Compound & measured & Functional & Valence offset (film less substrate) [eV] & Conduction offset (film less substrate) [eV] \\
\hline
Cu$_{2}$CdSiTe$_{4}$ (110)/Si$_{2}$CN$_{4}$ (100) stack & - & r2SCAN+rVV10 with HSE06 band edges & 2.13 & -2.50 \\
C2/m Ga2O3(100) on P63mc InN(11-20) & the interface of Ga2O3 with InN: valence band offset = 0.55 eV (InN's edge is the higher, InN film on beta-Ga2O3, some interfacial oxygen likely, XPS), conduction band offset = 3.35 eV (in size, XPS Kraut method) & r2SCAN+rVV10 with HSE06 band edges & -1.85 & 1.64 \\